First-principles data

PET-OMat-S (machine-learned potential) run on rhombohedral LiCo3Fe3Ge4 (R3m, no. 160) finished: average volume per atom = 12.6 Å^3/atom